Ga2In2Se3Te (P3m1), manganese on the indium site (site 1 of 2), 1 in every 8 substituted by rSCAN -> largest spin moment on one atom 4.024 μB
AlBi2O6Sc (R3), neutral vacant aluminum site, 40 atoms/cell by r²SCAN -> largest spin moment on one atom 0.052 μB
Al2Ga2O8Sn (C2/m), phosphorus on the oxygen site (next to 2 Al and 1 Sn), dopant: P, 6.25% by GGA-PBE -> largest spin moment on one atom 0.359 μB
CaO12Ru2Sc2Sr3 (R3) by GGA-PBE -> largest spin moment on one atom 1.947 μB, energy of mixing from Sr2ScRuO6 and Ca2ScRuO6 in the R-3 structure 5.031 meV/atom
CrCuS2 (R3m), (11-20)-oriented surface, thickness t = 3.5 Å by HSE -> largest spin moment on one atom 3.292 μB
thortveitite-type Mn2O7V2, (110)-oriented surface, thickness t = 5.1 Å by GGA-PBE -> largest spin moment on one atom 3.904 μB
NaO4TiW (P3m1), sheet, 2-layer stack by HSE -> largest spin moment on one atom 0.405 μB
calcite-type BCrO3 by LDA+U -> largest spin moment on one atom 2.888 μB
orthorhombic CoTe2 (Pnnm), (010)-oriented surface, thickness t = 12.6 Å by GGA-PBE (remark: doubtful) -> largest spin moment on one atom 0.002 μB
MnS (R-3m) by PBEsol+U -> largest spin moment on one atom 4.427 μB [experimental value: MnS (α, Fm-3m): ordered moment = 5 μB (for Mn, low temperature, neutron diffraction)]
B6Eu (Pm-3m) by r²SCAN+D4 -> largest spin moment on one atom 6.731 μB
MnSe2 (Pa-3), (001)-oriented surface, thickness t = 5.8 Å by DFT-LDA (remark: not the ground state) -> largest spin moment on one atom 3.220 μB
hexagonal perovskite Ba3NaO9Ru2 by DFT-LDA (remark: not the ground state; doubtful: the moment doesn't fit the electron count, so bands are partly filled on this k-mesh) -> largest spin moment on one atom 0.826 μB
Mg2CoZnO4 (Pmm2) by GGA-PBEsol -> largest spin moment on one atom 2.377 μB
BeNaSb (P63/mmc), boron on the beryllium site, doped at 1 in 8, biaxially strained by -1.6% in the (0001) plane by r²SCAN -> largest spin moment on one atom 0.253 μB
wurtzite GaN, manganese on the gallium site, 1 in every 18 substituted by GGA-PBEsol -> largest spin moment on one atom 3.049 μB